First-principles data

Calculations on TiO₂ (space group Fm3̄m, No. 225) (on the lattice of ZrO2) with r2SCAN meta-GGA yield a hole mass (harmonic mean over directions) of 0.574 m_e. When unstrained TiO2 (anatase, I41/amd) is measured, the hole mass is 0.8 m_e (298 K). With DFT (PBEsol), we obtain for SrMgF₄ (space group P4/nmm, No. 129) (remark: doubtful) a hole mass (harmonic mean over directions) of 3.107 m_e.